| crystal | system | theory | remark | ⁷¹Ga QCC (C_Q) [MHz] | EFG asymmetry parameter η |
|---|---|---|---|---|---|
| amorphous gallium zinc oxide with an atomic Ga:Zn ratio of 1:1 | Ga atom (bonded to 4 O; 3.98 Å from the defect) at an O vacancy holding two H (charge +2; as one H on metal and a hydroxyl; the missing O was bonded to 2 Ga and 1 Zn; nearest metals Ga at 1.7 Å, Ga at 1.9 Å, Zn at 2.3 Å, Zn at 2.7 Å and Ga at 3.4 Å) | DFT-r2SCAN | such values missed their lab check; a learned potential made the glass | -9.6 | 0.69 |